crystal & space group & system & experiment & theory & remark & computed band gap [eV] \\
\hline
HgPbS2 & P-4m2 & at 1.5 GPa & - & PBE0+SOC & - & 1.7 \\
hexagonal BBr3 & P63/m & at 4 GPa & - & DD-PBE0 & - & 5.5 \\
Y6In2GaP3 & C2/m & +0.5% biaxial strain in the (010) plane & - & DFT-HSE06 & - & 0.0 \\
trigonal ZrSn3S7Se & P3m1 & +1.12% shear strain between [11-20] and [1-100] & - & HSE06+D3(BJ) & - & 1.2 \\
RaMg2S3 & Immm & - & - & revM06 & - & 4.6 \\
monoclinic ordered BCl0.5Br2.5 & Pm & - & - & HSE06+D3 & - & 5.1 \\
rhombohedral ordered Mg0.2Cd0.2Zn0.6Se & R3m & - & - & r2SCAN+D3(BJ) & - & 1.6 \\
monoclinic AlGa2P2Sb & Cm & +2% biaxial strain in the (100) plane & - & DFT-HSE06 & - & 1.4 \\
tetragonal ordered Hf0.25Zr0.75O2 & I-42m & - & - & sX-LDA & - & 5.7 \\
rhombohedral ordered Ga0.5Al0.5As0.5Sb0.5 & R3m & +4.5% shear strain between [11-20] and [0001] & - & DFT-HSE06 & - & 0.4 \\
Al3AsSb2 & Imm2 & at 4.5 GPa & - & PBE0 & - & 2.3 \\
tetragonal Mn3PtC & P-4m2 & on the lattice of Mn3PtN & - & PBEsol+DMFT & - & 0.0 \\
trigonal ScAu2AgGa2 & P-3m1 & - & - & DFT-HSE06 & - & 0.0 \\
rhombohedral SnPt2Se6 & R-3 & - & - & DFT (LDA) & - & 0.3 \\
monoclinic Ta3Mo2WB6 & C2 & - & - & DFT-HSE06 & - & 0.0 \\
rhombohedral YNiNS & R-3m & - & - & MVS & - & 0.0 \\
hexagonal NaKTe & P-62m & - & - & DFT-PBEsol & - & 1.1 \\
rhombohedral LaClBrI & R3m & - & - & LAK & - & 3.2 \\
trigonal ordered Ga0.5Al0.5Sb & P3m1 & - & - & M08-HX & - & 3.2 \\
tetragonal FePtNi & I4mm & +2.4% biaxial strain in the (110) plane & - & MS1 & - & 0.0 \\
orthorhombic Sr2CdSb2 & Cmc21 & +0.5% uniaxial strain along [001] & - & DFT-PBEsol & - & 0.6 \\
rhombohedral ZnGeN2 & R-3m & on the lattice of ZnSiN2 & unstrained ZnGeN2 (Pna21): band gap = 3.2 eV & GLLB-SC & - & 2.6 \\
rhombohedral In2B3AsBi4 & R3m & - & - & HSE12s & - & 0.0 \\
trigonal CdBe7S5Se3 & P3m1 & +1.5% biaxial strain in the (0001) plane, other dimensions held & - & GLLB-SC & - & 3.5 \\
cubic Hf3SnO8 & P-43m & on the lattice of Hf3GeO8 & - & DD-RSH-CAM & - & 7.0 \\
rhombohedral Zn2ScAl3O8 & R-3m & - & - & DSH & - & 7.0 \\
Cu2CdGeS2Se2 & Fmm2 & -3.6% biaxial strain in the (001) plane & - & DFT-HSE06 & - & 1.3 \\
tetragonal AgCuHgSnSe4 & I-4 & on the lattice of AgCuHgGeSe4 & - & DFT-PBEsol & - & 0.0 \\
trigonal In2SnSTe2 & P3m1 & - & - & HISS & - & 0.0 \\
ScGa2AlO6 & R-3 & - & - & GW (G0W0@HSE06) & - & 6.6 \\
tetragonal Ba2Lu2O5 & P4/mmm & - & - & LC-ωPBE+SOC & - & 8.6 \\
tetragonal ordered Mg0.2Cd0.8O & I4/m & -2% biaxial strain in the (100) plane & - & vdW-DF & doubtful: the gap is so narrow that the bands may be crossed or inverted & 0.1 \\